Computed values

Task: estimate the HSEsol result for Sn3Zr2SSe9 (space group P3m1) (under uniaxial strain of +3% in the [11-20] direction).
Answer: calculated band-gap energy 0.8 eV

Q: What does DFT-HSE06 give for Y4Sb3Bi (space group Cmmm)?
A: The calculated band-gap energy is 0.0 eV.